Simulation summary

[r²SCAN+rVV10] Ba6Sb2PBr3 [C2/m]: volume = 40.1 Å³ per atom
[DFT (r2SCAN)] Ca3Cu4Zn2 [#12]: Re εr at 633 nm wavelength = -13, Im(ε) at 633 nm = 12
[r²SCAN+U] NaCoPaO4 [#74]: oxygen 2p occupation number per atom = 4.8, O 2p-band center vs. VBM (occupied states) = -2.45 eV
[DFT (r2SCAN)] Zr2TiIn3 [#65]: B0 = 97 GPa